an unsupported (110) nanosheet comprising 8 cationic layers of orthorhombic Pca21-Hf0.5Zr0.5O2 (polar axis c, Hf and Zr in alternate planes, with 3 NH3 taken up on each face per 37 Å² cell) was studied in r2SCAN+rVV10 (remark: not checked against measurements), where its effective co-ordination number of cation layer 1, counting inwards from each face and averaging the two equals 6.4, its effective co-ordination number of cation layer 2, counting inwards from each face and averaging the two equals 6.6, its effective co-ordination number of cation layer 3, counting inwards from each face and averaging the two equals 6.8 and its effective co-ordination number of cation layer 4, counting inwards from each face and averaging the two equals 6.8. Within PBEsol, the band of the Si-C stretch of CH3 bonded to Si (mixed with the rock of CH3 bonded to Si; 2 modes per cell) at the reacting site after the step O-H* + SiMe2(NMe2)2 → O-SiMe2(NMe2)* + HNMe2 on hydroxylated monoclinic HfO2(-111), with 2.3 terminal OH and 2.3 bridging OH per nm² (1.3 nm² cell) (remark: such values missed their lab check in r2SCAN+rVV10; the product may have lower forms) is found to have a mean harmonic wavenumber weighted by IR intensity of 665 cm-1. Within r2SCAN+rVV10, the reaction HfCp(NMe2)3 → Hf(C5H5)(NMe2)2* + NMe2* (HfCp(NMe2)3 = (cyclopentadienyl)tris(dimethylamido)hafnium) at a full inhibitor layer of ethanol (bound by EtOH → C2H5O* + ½ H2; 5.7 per nm²) on clean (0001) surface of ruthenium (1.57 nm² cell) (remark: an unconfirmed saddle; includes a rearrangement of the surface; the inhibitors move aside, over an unknown barrier) is found to have a Bader net atomic charge of the reacting Ru at the saddle point of 0.01 e, a Bader net atomic charge of the reacting Hf at the saddle point of 2.43 e and a Bader net atomic charge of the reacting N at the saddle point of -1.11 e. A lithium interstitial defect in Ge-I (in its lowest form at each charge) was studied in HSE06, where its relaxation volume of the defect with charge +1, electron chemical potential at the VBM equals 8.4 Å3, its defect relaxation volume in charge state +1 at EF = E_CBM equals 16.5 Å3, its formation energy shift per percent of tensile biaxial (001) strain, q = +1, at EF = EV equals -49 meV/% and its strain coefficient of the formation energy for uniaxial stress along [110], tension positive, charge state q = +1, EF = VBM equals -24 meV/%. Within r2SCAN + transition-state theory, O-vacancy defect in low-density a-InGaZnO4 (4.75 g cm⁻³) (168-atom sample no. 2) (remark: a learned potential made the glass; not checked against measurements) is found to have a log10 D (cm²/s) at 100 °C, EF at the CBM, with trapping in charge state 0 of -27.1, a log10 D (cm²/s) at 200 °C, EF at the CBM, with trapping in charge state 0 of -21.7, a log10 D (cm²/s) at 300 °C, EF at the CBM, with trapping in charge state 0 of -18.1 and a log10 D (cm²/s) at 400 °C, EF at the CBM, with trapping in charge state 0 of -15.6. a 0°-aligned WSe2/WSe2 bilayer with both layers on AbA sites (under a vertical pressure of 1 GPa, sites lettered from the bottom, anions in capitals) was studied in r2SCAN+rVV10 (remark: not checked against measurements), where its stacking energy (enthalpy) relative to AbA BcB equals 102.98 meV per unit cell and its d_int (distance between the layers' facing atomic planes) equals 3.720 angstrom. N-substituted SiGe (F-43m, 3.12% N occupancy on the Ge site, 7.3×10²⁰ cm⁻³) (ordered alloy, periodic array of neutral dopants, at the undoped r2SCAN lattice, site symmetry 3m, no spin-orbit coupling) was studied in HSE06 on r2SCAN geometries (remark: not checked against measurements), where its dopant-induced shift ΔE of the lowest-lying sublevel of the minority-spin valence-band edge equals -0.076 eV, its minority-spin spectral weight of the lowest level of the split valence band edge equals 60 %, its doping-induced energy shift of the second-lowest VBM sublevel, minority spin equals -0.018 eV and its spectral weight of the second-lowest-energy component of the split valence band maximum in the minority-spin channel equals 28 %. Within r²SCAN, antipolar orthorhombic (Pbca) HfO2 with Pb on 9.38% of the cation sites and compensating vacancies on 4.69% of the O sites (stress-free, one quasi-random Hf29Pb3O61 cell) (remark: not checked against measurements) is found to have a min(apc, bpc, cpc) of 5.047 angstrom, a middle pseudocubic lattice parameter of 5.141 angstrom and a maximum pseudocubic lattice parameter of 5.272 angstrom.